Computed values

Compound & Space group & System & Functional & Remark & Result \\
\hline
the reaction (CH3)3CNH2* → CH3C(CH2)(CH3)NH2* + H* on Ru(0001) precovered with 2.0 CH2CHCHCH2 per nm² & - & 1.02 nm² cell & optB88-vdW//rev-vdW-DF2 & the same calculation in rev-vdW-DF2 missed its lab check on clean surfaces' barriers; any barrier to entering the layer is left out & transition-state level on the energy profile, with the gas-phase reactant as zero -0.29 eV \\
alpha-quartz GeO2 & P3121 & P on Ge's site next to Y on Ge's site, charge +1, spin 1/2, about C1 symmetry, nucleus: P with 4 O at 1.49 to 1.56 Å, part of the defect, 3.65 Å from the atom with the most spin & r2SCAN on HSE06 geometries & a lower, rearranged state exists & spin density integrated over the atom's Voronoi cell 0.000 electrons \\
wurtzite AlN & P63mc & Sc on Al's site next to a vacancy of N, charge 0, spin 1/2, about Cs symmetry, nucleus: Al with 4 N at 1.87 to 1.90 Å, 5.35 Å from the atom with the most spin, mean of 2 alike & HSE06 & - & ²⁷Al quadrupolar coupling constant 2.06 MHz; η 0.22; spin density integrated over the atom's Voronoi cell 0.008 electrons; s-orbital spin population in the atom's PAW sphere 0.003 electrons; atomic p spin population ρ$_{p}$ (PAW sphere) 0.003 electrons; d contribution to the site's PAW-sphere spin magnetisation 0.001 electrons \\
HfO$_{2}$($\bar{1}$11) (monoclinic, fluorinated surface, 18.3 F/nm²) & - & ligand transfer F* + CH3COOH → CH3COO* + HF, which hands CH3COO to a top Hf atom (originally bonded to 5 F and 3 O), lateral cell area of 1.31 nm² & rev-vdW-DF2//r2SCAN+rVV10 & not checked against measurements; the starting site has a lower form; the surface is metastable, as it has a lower form & adsorption energy E$_{ads}$ prior to reaction, with negative values for exothermic adsorption -1.23 eV \\
α-cristobalite SiO2(101) with 4.9 single silanols per nm² & - & reaction O-Si(OEt)3* + O3 → O-Si(OEt)2(OCHMe-OOOH)* (oxidant's insertion; following O-H* + Si(OEt)4 → O-Si(OEt)3* + EtOH; the grafted Si is bonded to one O of the surface), 1.63 nm² cell & transition-state theory on r2SCAN+rVV10 & not checked against measurements; one determinant describes ozone poorly & log rate (base 10, s⁻¹ per free site) with the gas at 1 Torr as the initial state, at 100 °C 1.8; log rate (base 10, s⁻¹ per free site) with the gas at 1 Torr as the initial state, at 200 °C 1.9; log rate (base 10, s⁻¹ per free site) with the gas at 1 Torr as the initial state, at 300 °C 2.0; log rate (base 10, s⁻¹ per free site) with the gas at 1 Torr as the initial state, at 400 °C 2.2; base-10 logarithm of the rate constant (s⁻¹) at 100 °C, with the adsorbed state as the initial state 7.3; base-10 logarithm of the rate constant (s⁻¹) at 200 °C, with the adsorbed state as the initial state 8.3 \\
bilayer of a-HfO$_{2}$ on top of a-SiO$_{2}$ & - & O atom (bonded to 3 Hf at 1.92 to 2.13 Å; 3.9 Å from the defect's centre; 3.2 Å into the amorphous HfO2 from the other interface) at an O vacancy (charge +2; 5.5 Å into the amorphous HfO2 from the interface) in a stack & r2SCAN ΔSCF on HSE06 geometries & atoms' shifts narrowly missed their lab check; one small model of the interface & O 1s CLS vs. mean BE inside defect-free a-HfO$_{2}$ 0.32 eV \\
a-InGaZnO (In:Ga:Zn = 2:1:1) & - & Zn atom (bonded to 3 O and 1 H; to 4 O without the defect; 1.64 Å from the defect) at an O vacancy holding one H (charge -1; as H on metal; the missing O was bonded to 1 Ga and 2 Zn; nearest metals Zn at 1.6 Å, Ga at 1.6 Å, Zn at 2.6 Å, Zn at 2.7 Å and Zn at 3.4 Å) & r2SCAN & such values missed their lab check; a learned potential made the glass; it may ionize in a larger cell; metals trap two of the electrons, and in HSE06 such forms are almost never as stable as charge +1 & ⁶⁷Zn NMR quadrupolar coupling parameter C_Q 14.4 MHz; quadrupole asymmetry parameter η 0.15 \\
β-gallium sesquioxide & C2/m & interstitial O ($\mathrm{O_{i}}$), overall spin moment 0 μB when the defect charge is 0, 1 μB when it is -1, metastable arrangement when it is 0 & r2SCAN & one charge is never the lowest (negative U); one vibration describes it poorly; the host also self-traps holes; from an extrapolated curve; such barriers missed their lab check, and real ones can be far lower & ΔE$_{b}$ for h⁺ capture (Marcus), initial charge state -1 0.02 eV \\
the reaction Hf(NH3)(Cp)* → Hf(NH3)* + (Cp)* on Hf/N-terminated HfN(100) & - & - & harmonic transition-state theory on r2SCAN+rVV10//rev-vdW-DF2 & the same calculation in rev-vdW-DF2 missed its lab check on barriers; only an estimate, as no saddle converged & decadic logarithm of the forward rate coefficient in s⁻¹ at 200 °C -5.3; decadic logarithm of the forward rate coefficient in s⁻¹ at 300 °C -2.0; decadic logarithm of the forward rate coefficient in s⁻¹ at 400 °C 0.3; log10 of the backward rate constant in site⁻¹ s⁻¹ at 300 °C and unit coverages 1.9 \\
amorphous In-Zn-O with In:Zn = 1:1 & - & O atom (bonded to 1 In and 2 Zn; 3.68 Å from the defect) at interstitial H (charge +1; as a hydroxyl; nearest metals Zn at 2.5 Å, Zn at 2.6 Å, Zn at 2.6 Å, In at 2.6 Å and In at 2.8 Å) & LAK on r2SCAN geometries & such values missed their lab check; a learned potential made the glass; the sign means little, as η is near 1 & ¹⁷O quadrupolar coupling constant C_Q 3.75 MHz \\
3C-carborundum & - & Mg substitutional on Si ($\mathrm{Mg_{Si}}$), 3C polytype, charge -1, spin 1/2, about C3v symmetry, nucleus: Si with 4 C at 1.88 to 1.89 Å, 4.59 Å from the atom with the most spin, mean of 3 alike & DD-PBE0 on HSE06 geometries & the isotropic part lacks core polarization & ²⁹Si Fermi contact term -2.11 MHz; axial component b of the ²⁹Si hyperfine tensor (A∥ = a + 2b) -1.30 MHz \\
amorphous In-Zn-O with In:Zn = 1:5 & - & O atom (bonded to 2 In and 2 Zn; 3.24 Å from the defect) at an O vacancy with one H 2.6 Å away (charge +1; as H on metal; the missing O was bonded to 1 In and 3 Zn; the metals nearest to the vacant site are Zn at 2.4 Å, Zn at 2.6 Å, Zn at 2.7 Å, In at 2.9 Å and Zn at 3.1 Å) & LAK on r2SCAN geometries & such values missed their lab check; a learned potential made the glass; includes a lasting rearrangement of the glass & ¹⁷O quadrupolar coupling constant C_Q 3.12 MHz \\
beta-trisilicon tetranitride & - & Ag substitutional on Si ($\mathrm{Ag_{Si}}$), charge -2, spin 1/2, about Cs symmetry, nucleus: Si with 4 N at 1.67 to 1.74 Å, 3.06 Å from the atom with the most spin & DD-PBE0 on HSE06 geometries & the isotropic part lacks core polarization & ²⁹Si Fermi contact term 6.32 MHz; axial component b of the ²⁹Si hyperfine tensor (A∥ = a + 2b) -1.98 MHz \\
the gas-phase oxidative addition Ir(hfac)(CO)2 + HCl → IrH(hfac)Cl(CO)2 & - & hfac: hexafluoroacetylacetonate & PW6B95-D3(BJ)//ωB97X-D3(BJ) & the same calculation in ωB97M-V missed its lab check on activation energies & ΔH‡(298 K) relative to separated reactants on the singlet surface 82.8 kJ/mol \\
adsorbate-free Ti(0001) & - & Cl atom (bonded to 3 Ti of the surface) of the adsorbed product of the step MoCl5 → MoCl4* + Cl*, adsorption density 0.84 nm⁻² & r2SCAN ΔSCF on r2SCAN+rVV10 geometries & not checked against measurements; the product may have lower forms & BE(Cl 2p3/2) + Φ(adsorbate-free surface) − BE(Cl 2p3/2, Cl bonded to H in HCl gas) -3.18 eV; Cl 2p3/2 BE shift, initial-state part (adsorbate-free surface WF added, reference: Cl bonded to H in gas-phase HCl) 0.92 eV; Cl 2p3/2 BE shift due to final-state effects, referenced to Cl bound to H in HCl vapor (WF of the adsorbate-free surface added to the BE) -4.10 eV \\
the gas-phase protolysis SiClI(CH3)2 + HI → SiClI2CH3 + CH4 & - & - & ωB97X-D3(BJ) & - & entropy of reaction at 298 K and 1 bar -8.0 J/(mol K); zero-point energy correction to the reaction enthalpy 8.7 kJ/mol \\
AlH$_{2}$ adsorbate on the Al/Ru-terminated RuAl(110) facet & - & - & rev-vdW-DF2 & this method missed its lab check & energy of formation from Al(s) and H$_{2}$(g) -1.81 eV \\
a-InGaZnO (In:Ga:Zn = 2:3:1) & - & Ga atom (bonded to 4 O at 1.80 to 2.02 Å), non-defective cell, melt-quench realization 6 & r2SCAN & such values missed their lab check; a learned potential made the glass & ⁷¹Ga quadrupolar coupling constant C_Q 34.7 MHz; quadrupole asymmetry parameter η 0.42 \\
adsorbate-free Rh(111) & - & C atom (bonded to 3 H and C) of intact adsorbed Pt(MeCp)Me3, adsorption density 1.01 nm⁻² & RPBE ΔSCF on r2SCAN+rVV10 geometries & not checked against measurements; partly dissociated, with a bond stretched by over 18% & core-level C 1s binding-energy shift (relative to C bonded to 3 H and C in gaseous Pt(MeCp)Me3, after adding the adsorbate-free surface's work function) -1.74 eV \\
initially bare Ge(100), with buckled dimers (p(2×2)), then modified (added HF: 6.3 per nm²) & - & recoil ejection of HF from the surface, kick along the outward normal to the group HF as a whole, which has no covalent bonds to the surface and whose F is outermost, 1.28 nm² cell at 0 K, one trajectory after a recoil of 1.415 eV & r2SCAN molecular dynamics & may be off, as the trajectory didn't conserve energy well & F$_{restoring}$ on HF at t = 136.3 fs 0.11 eV/Å; F$_{restoring}$ on HF at t = 163.3 fs 0.09 eV/Å; F$_{restoring}$ on HF at t = 191.8 fs 0.05 eV/Å \\
reconstructed C54 TiSi$_{2}$(001) slab with 15.3 N per nm² adsorbed & - & reaction N(g) → N(surface), lateral cell area of 1.57 nm² & rev-vdW-DF2//r2SCAN+rVV10 & not checked against measurements; a rebuilt layer, which a real surface needn't reach & coverage-averaged reaction energy, 0 → this coverage -6.68 eV \\
Mo grain-boundary diffusion in the Σ = 11 (113)[1$\bar{1}$0] symmetric tilt GB of FCC Ir & - & - & r2SCAN & this method missed its lab check & segregation energy from the energetically most favorable site in bulk iridium (negative if exothermic) -0.04 eV \\
TiI4···GeH2 reactant complex on the gas-phase insertion pathway to Ti(GeH2I)I3 & - & singlet & ωB97M-V//ωB97X-D3(BJ) & not checked against measurements & enthalpy change from the free reactants at 298 K -81.1 kJ/mol \\
In_5 on Si(111) terminated with 1 ML CH$_{3}$, counted as one CH$_{3}$ per top Si atom & - & most stable horizontal arrangement & r2SCAN+rVV10 & the flat form isn't level & shortest In-In distance in the cluster 2.81 angstrom; closest contact with a surface H atom 3.03 angstrom; net atomic charge summed over the cluster, Bader method 0.10 e; Hirshfeld net spin population N↑ − N↓ of the cluster 1.0 Bohr magnetons; adhesion energy of the cluster to the support, without cluster relaxation energy (positive = attractive) 0.61 eV \\